{"compound": "Ga5AlN2As4", "space_group": "Cm", "method": "r2SCAN", "mean separation ⟨d⟩ between nitrogen and its 4 closest neighbors [angstrom]": 2.066}
{"compound": "Zn2In2PNO2", "space_group": "Pm", "method": "r2SCAN", "mean separation ⟨d⟩ between nitrogen and its 4 closest neighbors [angstrom]": 2.118, "mean separation ⟨d⟩ between phosphorus and its 4 closest neighbors [angstrom]": 2.350}